Simulation summary

crystal	space group	method	result	experiment
CsHf5Zr2N8	#166	r2SCAN	formation energy -1.74 eV/atom	-
Bi2Ti5O13	P-1	r2SCAN+rVV10	net magnetic moment 0.00 μB/atom	-
Na2ZnNiO4	P4122	r2SCAN	formation energy -1.44 eV/atom	-
CsIn2GaTh3Te3	#71	r2SCAN+rVV10	volume 34.3 Å³/atom	-
KBa4GaAs2Te3	P21/c	HSE06	calculated band gap 1.85 eV	-
Hf3Cd2N2(0001) surface	#166	r2SCAN	surface energy 0.74 J/m2	-
LiCd2Al5Te10	#1	the study of doping limits (r2SCAN+rVV10, against HSE06's band edges)	n-type doping limit below the conduction-band bottom 1.04 eV; p-type doping limit above the valence-band top 0.83 eV; lower doping limit 0.83 eV	-
ferroelectric orthorhombic hafnium oxide	-	r2SCAN	formation energy -3.78 eV/atom	HfO2 (phase not stated): formation enthalpy = -1118 kJ/mol (298 K)